compound	symmetry	method	result
Heusler GdAu2In	-	r2SCAN meta-GGA	CIELAB lightness L* 85; a* coordinate in CIELAB color space -6; b* (CIELAB color) 16; chroma in the CIE L*a*b* colour space 17
orthorhombic HfTiO4	P21212, #18	r2SCAN meta-GGA	magnitude of the Ti quadrupole coupling constant 25.1 MHz; position of the highest-frequency peak in the titanium NQR spectrum 5.39 MHz
orthorhombic Sr3CaGe2	Ibam, #72	r2SCAN + SOC	spin splitting of the valence band 0.00 meV; spin-splitting coefficient α_VB 0.00 eV Å; spin splitting Δ_CB 0.00 meV; SOC-induced spin-splitting parameter α (conduction band) 0.00 eV Å
trigonal Mg2Pt3Al	P-3m1, #164	r2SCAN meta-GGA	CIELAB lightness L* 80; a* coordinate in CIELAB color space 5; b* (CIELAB color) -1; chroma in the CIE L*a*b* colour space 5